DFT results

Tl2Ac2NpS6 (space group C2/m)
functional: HSE06
calculated band gap: 2.3 eV

Fe$_2$WGa (space group Fm$\bar{3}$m, no. 225)
functional: r2SCAN
calculated band gap: 0.0 eV

Bi$_2$Ge$_3$O$_9$ (space group P6$_3$/m, no. 176)
functional: GW (G0W0 from r2SCAN)
calculated band gap: 5.4 eV

RbBiMnF$_6$ (space group P312, no. 149)
functional: HSE06
calculated band gap: 4.7 eV

Tl6AtBr5 (space group C2/m)
functional: HSE06
calculated band gap: 2.5 eV

RbNpS2 (space group R-3m)
functional: HSE06
calculated band gap: 1.1 eV

DyCu(TeO3)2Cl (space group P21/c)
functional: HSE06
remark: 4f levels left out
calculated band gap: 3.9 eV

LaCu$_4$Al (space group P$\bar{6}$m2, no. 187)
functional: r2SCAN
calculated band gap: 0.0 eV

Am$_2$TiO$_4$ (space group I4/mmm, no. 139)
functional: r2SCAN+U
calculated band gap: 0.0 eV

YbRe$_3$O$_{12}$ (space group P6$_3$/m, no. 176)
functional: HSE06
calculated band gap: 4.5 eV

Na3MnZr2Se6 (space group C2/m)
functional: r2SCAN
calculated band gap: 0.0 eV

NiPNO5 (space group Pmn21)
functional: HSE06
calculated band gap: 2.7 eV